Calculated properties

crystal & symmetry & case & method & remark & m_e* [m₀] \\
\hline
K5RbS6 & Amm2 & - & DFT-r2SCAN & - & 0.53 \\
monoclinic AlCu2O4Sc & No. 12 & - & DFT-PBEsol & - & 0.66 \\
orthorhombic O4SiSn & No. 31 & - & PBE+D3 & - & 0.28 \\
MgHfO3 & Cm & - & DFT-r2SCAN & - & 1.65 \\
orthorhombic O3RbTa & No. 38 & - & DFT (LDA) & - & 0.40 \\
orthorhombic O6PbSrTiZr & No. 25 & uniaxial [001] strain of -1.5% & DFT-PBE & doubtful & 0.80 \\
Rb2PdBr4 & P4/mmm & - & DFT-PBEsol & - & 0.84 \\
orthorhombic BaO6SrZr2 & No. 38 & - & DFT-PBEsol & - & 0.53 \\